bare (-111) surface of monoclinic HfO2, surface Hf atom (bonded to 6 O, and to F of the adsorbate; 0.9 Å below the adsorbate-free surface's top heavy atom) beside intact adsorbed ClF3, coverage 0.76 per nm² by PBEsol ΔSCF on r²SCAN+rVV10 geometries (remark: its lab check passed, but had no case like this; its calibration, in a metal, may not carry over; at best metastable, as a reacted form is lower; less sure for a transition metal in a compound) -> Hf 4f7/2 BE (vs. E_vac of the adsorbate-free surface, one-point calibration to experiment) 21.20 eV